Simulation summary

Compound	System	Theory	Remark	Core-level Ti 2p3/2 binding energy (from the Fermi level, calibrated to one measured line) [eV]
clean (001) face of TiSi₂ in the C54 structure	surface Ti atom (bonded to 8 Si, and to Cl of the adsorbate; 0.1 Å above the adsorbate-free surface's top heavy atom) beside reacted ClF3 (split into Cl (on Ti) and 3 × F (on Ti)), surface coverage 0.64 nm⁻²	PBEsol ΔSCF on r²SCAN+rVV10 geometries	its lab check passed, but had no case like this; the thin slab distorts; the surface is metastable, as it has a lower form; its calibration, in a metal, may not carry over; other products may be lower	454.25
TiN(111), with a full layer of O in the places of the next N, and H on one O in three	Ti atom (bonded to 4 Cl, and to O of the surface) of intact adsorbed TiCl4, coverage 1.08 per nm²	r²SCAN ΔSCF on r²SCAN+rVV10 geometries	its lab check passed, but had no case like this; an idealized termination; its calibration, in a metal, may not carry over; less sure for a transition metal in a compound	456.17